Compound, System, Theory, Remark, Result
"F (interstitial) at the CSL interface between WSi2(110) (tetragonal) and TaN(0001) (WC prototype, Ta-terminated)", "most stable site, solute coverage 1 atom per 0.71 nm², 4:9 coincidence cell, 0.2° rotation, TaN strained 3.1% and 2.3%", r2SCAN meta-GGA, "an idealized interface, with no sites tried inside the TaN", r_min(F–Ta) measured from the solute 1.99 Å; r_min(F–N) measured from the solute 2.44 Å; r_min(F–Si) measured from the solute 2.66 Å; Bader charge of solute F -0.80 e; Voronoi polyhedral volume of the F solute atom 11.1 Å³
Si2N2O in the amorphous state, "reaction Si-O + H2 → Si-H + H-O of one molecule with one Si-O bond, one representative site, d(Si–O) = 1.64 Å, ∠Si–O–Si = 157°, attacked Si bound to 1 O + 3 N, leaving O to 2 Si", PBE0-D3(BJ) on r²SCAN+rVV10 geometries, the same calculation in r2SCAN+rVV10 missed its lab check on reaction energies; a learned potential made the glass, "energy change on reaction, starting from the free gas and the gas-free glass (negative when favoured) 1.63 eV"
silicon-I, "C_i-F_i, lowest formation energy configuration for each q", HSE06 hybrid DFT, -, "change in charged-state formation energy at E_F = VBM, q = -1, hydrostatic ΔV/V = -1.5% 127 meV; change in charged-state formation energy at E_F = VBM, q = -1, hydrostatic ΔV/V = +1.5% -125 meV; strain-induced change in formation energy of the defect in charge state -1 with the Fermi level at the valence band maximum, most favourable orientation, (001) biaxial strain of -2% -240 meV; strain-induced change in formation energy of the defect in charge state -1 with the Fermi level at the valence band maximum, most favourable orientation, (001) biaxial strain of +2% -554 meV; strain-induced shift in formation energy for the lowest-energy defect orientation, uniaxial stress along [110], -1% strain, q = -1, E_F = E_VBM -146 meV; strain-induced shift in formation energy for the lowest-energy defect orientation, uniaxial stress along [110], +1% strain, q = -1, E_F = E_VBM -157 meV"
elementary step *Al(CH3)3Cl + *MoCl4 → *Al(CH3)2Cl + *Mo(CH3)Cl4 on the Mo(321) surface, -, r²SCAN+rVV10//rev-vdW-DF2, "the same calculation in rev-vdW-DF2 missed its lab check; the barrier may be far too high, as the path may not begin at the reactant's lowest pose; only an estimate, as no saddle converged; further bonds break past the saddle", activation barrier with respect to the separately adsorbed reactants 1.46 eV